First-principles data

compound; symmetry; functional; remark; formation energy [eV per atom]; experimental value
O5Ta2; I4/mmm; MS2; doubtful: it includes the strain energy of another functional's geometry; -2.62; O5Ta2 (phase not stated): formation enthalpy -486 kcal/mol (298 K)
Na2PbSn; P63/mmc; PET-OMat-S (machine-learned potential); -; -0.13; -
As4GaInY2; P4/mmm; DFT (r2SCAN); -; -0.83; -
Al3As2Ga3N4; Amm2; optB88-vdW; doubtful: it includes the strain energy of another functional's geometry; -0.43; -
FeRuTa2; P4/mmm; DFT (PBE); -; -0.26; -
Sn2ZrNbO6; Pmm2; DFT (PBEsol); -; -2.26; -
Si6Ta2W; C222; MACE-MPA-0 (machine-learned potential); -; -0.43; -
C5GePb6; P3m1; PET-OMAD-S (machine-learned potential); doubtful: it includes the strain energy of another functional's geometry; 1.35; -
Ge4Se3Te; Pm; DFT-LDA; doubtful: it includes the strain energy of another functional's geometry; -0.15; -
Al3RhRu5Ti3; P4mm; PET-OMat-S (machine-learned potential); -; -0.77; -
monoclinic CNa2O3; -; DFT (PBE); -; -1.76; formation enthalpy -1131 kJ/mol (298 K)
ILa2Mn2; P-6m2; DFT (PBEsol); -; -0.45; -